First-principles data

At the one-shot HSE06 on r2SCAN+rVV10 orbitals and geometries level, a free-standing (-111) film of 6 cation layers cut from monoclinic (P21/c) HfO2 (bare, doped with 2 Dy for Hf and 1 O vacancy per 44 Å² cell, dopants in the second cation layer) (remark: the same calculation in r2SCAN+rVV10 missed its lab check; includes a move of the O vacancy to the surface) shows a Dy segregation energy from the middle of the slab, negative values favourable of -0.478 eV per Dy.
At the PBEsol on r2SCAN+rVV10 geometries level, a free-standing (-111) film of 6 cation layers cut from monoclinic (P21/c) Hf0.5Zr0.5O2 (Hf and Zr in alternate planes, bare, doped with 2 Dy for Hf and 1 O vacancy per 44 Å² cell, dopants in the outermost cation layer) (remark: the same calculation in r2SCAN+rVV10 missed its lab check) shows a Dy segregation energy from the middle of the slab, negative values favourable of -0.984 eV per Dy.